L10 PtCd was studied in PBEsol + Boltzmann transport with electron-phonon scattering (remark: the same calculation in r2SCAN missed its lab check on Hall coefficients for a constant mean free path; the functionals disagree on the Hall coefficient's sign), where its ordinary R<sub>H</sub> at 295 K (H ∥ a, low-field limit, negative if electron-like) equals -0.604 ×10⁻¹⁰ m³/C, its ordinary weak-field Hall coefficient at 295 K with the field along the c axis (negative for electron-like carriers) equals 1.74 ×10⁻¹⁰ m³/C, its orientation-averaged normal Hall coefficient at 295 K (low field, negative for n-type conduction) equals 0.178 ×10⁻¹⁰ m³/C and its Hall mobility μ<sub>H</sub> limited by electron-phonon scattering (T = 295 K, from orientationally averaged quantities) equals 5.1 cm2/V·s. Within HSE06 + Boltzmann transport with a constant mean free path, face-centered cubic Li (structure optimized with r2SCAN) (remark: the same calculation in r2SCAN missed its lab check) is found to have a weak-field ordinary Hall coefficient at 295 K of -1.25 ×10⁻¹⁰ m³/C. Within PBEsol + Boltzmann transport with a constant relaxation time, Zr2Ag [I4/mmm] (r2SCAN structure) (remark: the same calculation in r2SCAN missed its lab check on Hall coefficients for a constant mean free path; the mean Hall coefficient's sign depends on the scattering that is assumed) is found to have an ordinary R<sub>H</sub> at 295 K (H ∥ a, low-field limit, negative if electron-like) of 3.93 ×10⁻¹⁰ m³/C, an ordinary weak-field Hall coefficient at 295 K with the field along the c axis (negative for electron-like carriers) of 0.726 ×10⁻¹⁰ m³/C and an orientation-averaged normal Hall coefficient at 295 K (low field, negative for n-type conduction) of 2.87 ×10⁻¹⁰ m³/C. Within LAK + Boltzmann transport with a constant mean free path, Lu2Ni2In [P4/mbm] (r2SCAN structure) (remark: the same calculation in r2SCAN missed its lab check) is found to have an ordinary R<sub>H</sub> at 295 K (H ∥ a, low-field limit, negative if electron-like) of -0.985 ×10⁻¹⁰ m³/C, an ordinary weak-field Hall coefficient at 295 K with the field along the c axis (negative for electron-like carriers) of 0.264 ×10⁻¹⁰ m³/C and an orientation-averaged normal Hall coefficient at 295 K (low field, negative for n-type conduction) of -0.568 ×10⁻¹⁰ m³/C. Pd<sub>5</sub>HgSe [No. 123] (structure optimized with r2SCAN) was studied in HSE06 + Boltzmann transport with a constant mean free path (remark: the same calculation in r2SCAN missed its lab check; a component's sign depends on the scattering that is assumed), where its ordinary R<sub>H</sub> at 295 K (H ∥ a, low-field limit, negative if electron-like) equals 9.99 ×10⁻¹⁰ m³/C, its ordinary weak-field Hall coefficient at 295 K with the field along the c axis (negative for electron-like carriers) equals 0.191 ×10⁻¹⁰ m³/C and its orientation-averaged normal Hall coefficient at 295 K (low field, negative for n-type conduction) equals 6.72 ×10⁻¹⁰ m³/C. Pd<sub>3</sub>Pb [No. 221] (structure optimized with r2SCAN) was studied in HSE06 + Boltzmann transport with a constant relaxation time (remark: the same calculation in r2SCAN missed its lab check on Hall coefficients for a constant mean free path), where its weak-field ordinary Hall coefficient at 295 K equals 28.3 ×10⁻¹⁰ m³/C. Within LAK + Boltzmann transport with a constant relaxation time, VRh3 [Pm-3m] (r2SCAN structure) (remark: the same calculation in r2SCAN missed its lab check on Hall coefficients for a constant mean free path) is found to have a weak-field ordinary Hall coefficient at 295 K of 3.17 ×10⁻¹⁰ m³/C. C14 Laves phase CaCd<sub>2</sub> (structure optimized with r2SCAN) was studied in r²SCAN + Boltzmann transport with a constant mean free path (remark: this method missed its lab check), where its ordinary R<sub>H</sub> at 295 K (H ∥ a, low-field limit, negative if electron-like) equals 11.3 ×10⁻¹⁰ m³/C, its ordinary weak-field Hall coefficient at 295 K with the field along the c axis (negative for electron-like carriers) equals 2.39 ×10⁻¹⁰ m³/C and its orientation-averaged normal Hall coefficient at 295 K (low field, negative for n-type conduction) equals 8.34 ×10⁻¹⁰ m³/C. Within r²SCAN+SOC + Boltzmann transport with a constant relaxation time, HfI<sub>3</sub> [No. 193] (structure optimized with r2SCAN) (remark: the same calculation in r2SCAN missed its lab check on Hall coefficients for a constant mean free path; without dispersion, so weakly bound layers or chains may lie too far apart; so anisotropic that a polycrystal's value can lie far from the mean) is found to have an ordinary R<sub>H</sub> at 295 K (H ∥ a, low-field limit, negative if electron-like) of -10.0 ×10⁻¹⁰ m³/C, an ordinary weak-field Hall coefficient at 295 K with the field along the c axis (negative for electron-like carriers) of -166 ×10⁻¹⁰ m³/C and an orientation-averaged normal Hall coefficient at 295 K (low field, negative for n-type conduction) of -62.0 ×10⁻¹⁰ m³/C. Within r²SCAN+SOC + Boltzmann transport with a constant relaxation time, HfVSi [No. 129] (structure optimized with r2SCAN) (remark: the same calculation in r2SCAN missed its lab check on Hall coefficients for a constant mean free path; so anisotropic that a polycrystal's value can lie far from the mean) is found to have an ordinary R<sub>H</sub> at 295 K (H ∥ a, low-field limit, negative if electron-like) of 2.59 ×10⁻¹⁰ m³/C, an ordinary weak-field Hall coefficient at 295 K with the field along the c axis (negative for electron-like carriers) of -0.111 ×10⁻¹⁰ m³/C and an orientation-averaged normal Hall coefficient at 295 K (low field, negative for n-type conduction) of 1.69 ×10⁻¹⁰ m³/C. HfCuGa [No. 194] (structure optimized with r2SCAN) was studied in PBEsol + Boltzmann transport with a constant mean free path (remark: the same calculation in r2SCAN missed its lab check; the lattice has imaginary phonons at 295 K in one or more functionals), where its ordinary R<sub>H</sub> at 295 K (H ∥ a, low-field limit, negative if electron-like) equals 0.915 ×10⁻¹⁰ m³/C, its ordinary weak-field Hall coefficient at 295 K with the field along the c axis (negative for electron-like carriers) equals 4.36 ×10⁻¹⁰ m³/C and its orientation-averaged normal Hall coefficient at 295 K (low field, negative for n-type conduction) equals 2.06 ×10⁻¹⁰ m³/C. Within LAK + Boltzmann transport with a constant relaxation time, BaCd<sub>11</sub> [No. 141] (structure optimized with r2SCAN) (remark: the same calculation in r2SCAN missed its lab check on Hall coefficients for a constant mean free path; the mean Hall coefficient's sign depends on the scattering that is assumed) is found to have an ordinary R<sub>H</sub> at 295 K (H ∥ a, low-field limit, negative if electron-like) of -2.26 ×10⁻¹⁰ m³/C, an ordinary weak-field Hall coefficient at 295 K with the field along the c axis (negative for electron-like carriers) of -3.87 ×10⁻¹⁰ m³/C and an orientation-averaged normal Hall coefficient at 295 K (low field, negative for n-type conduction) of -2.80 ×10⁻¹⁰ m³/C.